At the DFT (r2SCAN) level, a neutral He interstitial in Ba2Cu2CoO2S2 (I4/mmm) (36-atom cell) (remark: doubtful) shows a DOS within ~0.4 eV of E_F of 0.109 states/eV per atom, a degree of spin polarisation around E_F of -33.35 % and a net μ_spin per cell of 10.84 μB.

According to DD-r2SCANH, cadmium substituting for aluminum in Al2B5N7 (Cm, #8) (1 out of 6) has a calculated max. energy gap near E_F of 2.699 eV, a calculated energy separation between the highest filled and lowest empty states of 1.502 eV, a net μ_spin per cell of 1 μB and a largest single-site spin moment (m_max) of 0.226 μB.

According to hybrid DFT (HSE06), As substituting for Se in a sheet of GeSSe (8.33% As) (remark: doubtful) has a calculated max. energy gap near E_F of 0.646 eV.

At the DFT-LDA level, ordered Cs0.5Na2.5Bi (P3m1, #156) shows a ΔE_f of -0.43 eV/atom.